{"formula": "Cs2GeTe3", "sg": "C2/m, monoclinic", "xc": "r2SCAN+rVV10", "K_0 [GPa]": 11}